Simulation summary

With DFT-r2SCAN, we obtain for PdMnNaO4 (Imma, no. 74) a site-averaged Mn spin moment (incl. induced contributions) of 3.95 μ_B.

Calculations on NiCl6F2 (C2/m, no. 12) with r2SCAN+U+rVV10 yield a principal EFG component Vzz at the Ni site of 3.57 ×10²¹ V/m², a Ni-site field-gradient asymmetry parameter of 0.10, a magnitude of the Ni quadrupole coupling constant of 14.0 MHz, a highest-frequency Ni NQR line of 7.00 MHz, a principal EFG component Vzz at the F site of 10.9 ×10²¹ V/m² and a F-site field-gradient asymmetry parameter of 0.79.